DFT results

Al2AsP (P3m1, no. 156), (11-20) face, slab thickness = 9.9 Å / GGA-PBE / calculated band gap: 1.67 eV
BiSbI6 (R3, no. 146) / HSE / calculated band gap: 2.75 eV
BiSbSeTe2 (P2/m), sheet, 1 layer / r²SCAN+D3(BJ) / calculated band gap: 0.93 eV
AlInO3 (P63/mmc, no. 194), (10-10) face, slab thickness = 5.6 Å / PBE0@PBE / calculated band gap: 3.90 eV